DFT results

rev-vdW-DF2 run on uncoated GaN(101̄0) substrate, ordered monolayer of the carboxylic acid C13H10O2 (R-COOH → RCOO* + H*, R = biphenyl-4-yl, H* on a surface anion), 2.43 molecules per square nanometre, with 2 in the computational cell (remark: this kind of calculation missed its lab check; such changes were mostly too negative) finished: change in work function after coating, taken as the vacuum-level step with band bending neglected = -1.22 eV